Computed values

crystal	symmetry	method	S-wave velocity of the polycrystalline material [km/s]	elastic-constant Debye temperature TD [K]
tetragonal B5N4P	I-4, no. 82	PBEsol	9.295	1593
orthorhombic CdZnLa2Cs2Se6	Amm2, no. 38	PBEsol	1.334	139.5